NbTaC (No. 156), -0.75% biaxial strain parallel to (0001) by GGA-PBEsol → out-of-plane strain ε⊥ for the (0001) orientation 0.436 %
Pt₂Fe₅Ru (No. 65) by revPBE → DOS near EF (about ±0.2 eV) 1.303 states/eV per atom, spin polarization ratio near the Fermi energy -13.93 %, maximum local spin moment 2.828 μ_B